hcp thulium was studied in r2SCAN, where its Tm 5d partial density of states at the Fermi level per eV per Tm atom equals 0.75.
ZrVGa2 in No. 62 was studied in r2SCAN, where its Zr 4d partial density of states at the Fermi level per eV per Zr atom equals 0.75, its V 3d partial density of states at the Fermi level per eV per V atom equals 1.02, its Ga 4s partial density of states at the Fermi level per eV per Ga atom equals 0.015 and its Ga 4p partial density of states at the Fermi level per eV per Ga atom equals 0.15.
Sm11Ni4In9 in No. 65 was studied in r2SCAN, where its Sm 5d partial density of states at the Fermi level per eV per Sm atom equals 0.71, its Ni 3d partial density of states at the Fermi level per eV per Ni atom equals 0.28, its In 5s partial density of states at the Fermi level per eV per In atom equals 0.035 and its In 5p partial density of states at the Fermi level per eV per In atom equals 0.31.
Within r2SCAN, CeMgNi2As2 in P-3m1 is found to have a Ce 5d partial density of states at the Fermi level per eV per Ce atom of 0.42, a Ce 4f partial density of states at the Fermi level per eV per Ce atom of 1.69, a Ni 3d partial density of states at the Fermi level per eV per Ni atom of 0.55, an As 4s partial density of states at the Fermi level per eV per As atom of 0.010 and an As 4p partial density of states at the Fermi level per eV per As atom of 0.27.
Within r2SCAN, Hf3Ni4Si2 in No. 189 is found to have a Hf 5d partial density of states at the Fermi level per eV per Hf atom of 0.77, a Ni 3d partial density of states at the Fermi level per eV per Ni atom of 0.93 and a Si 3p partial density of states at the Fermi level per eV per Si atom of 0.41.
Within r2SCAN, Sr2NiPtIn4 in No. 38 is found to have a Sr 4d partial density of states at the Fermi level per eV per Sr atom of 0.34, a Ni 3d partial density of states at the Fermi level per eV per Ni atom of 0.42, a Pt 5d partial density of states at the Fermi level per eV per Pt atom of 0.19, an In 5s partial density of states at the Fermi level per eV per In atom of 0.049 and an In 5p partial density of states at the Fermi level per eV per In atom of 0.40.
Within r2SCAN, Sc2Pd8P in No. 71 is found to have a Sc 3d partial density of states at the Fermi level per eV per Sc atom of 0.44, a Pd 4d partial density of states at the Fermi level per eV per Pd atom of 0.17 and a P 3p partial density of states at the Fermi level per eV per P atom of 0.52.
Within r2SCAN, V4Cr2Si3C3 in No. 15 is found to have a V 3d partial density of states at the Fermi level per eV per V atom of 0.88, a Cr 3d partial density of states at the Fermi level per eV per Cr atom of 1.08, a Si 3p partial density of states at the Fermi level per eV per Si atom of 0.12 and a C 2p partial density of states at the Fermi level per eV per C atom of 0.067.
Hf3Rh5 in No. 65 was studied in r2SCAN, where its Hf 5d partial density of states at the Fermi level per eV per Hf atom equals 0.19 and its Rh 4d partial density of states at the Fermi level per eV per Rh atom equals 0.46.
Within r2SCAN, Sr3Zn3Si2 in No. 63 is found to have a Sr 4d partial density of states at the Fermi level per eV per Sr atom of 0.58, a Zn 3d partial density of states at the Fermi level per eV per Zn atom of 0.006 and a Si 3p partial density of states at the Fermi level per eV per Si atom of 0.29.
Within r2SCAN, CuZnGaF6 in No. 163 is found to have a Cu 3d partial density of states at the Fermi level per eV per Cu atom of 0.40, a Zn 3d partial density of states at the Fermi level per eV per Zn atom of 0.00, a Ga 4s partial density of states at the Fermi level per eV per Ga atom of 0.001, a Ga 4p partial density of states at the Fermi level per eV per Ga atom of 0.001 and a F 2p partial density of states at the Fermi level per eV per F atom of 0.003.
Within r2SCAN, NpOS in P4/nmm is found to have a Np 6d partial density of states at the Fermi level per eV per Np atom of 0.018, a Np 5f partial density of states at the Fermi level per eV per Np atom of 0.096, an O 2p partial density of states at the Fermi level per eV per O atom of 0.002 and a S 3p partial density of states at the Fermi level per eV per S atom of 0.019.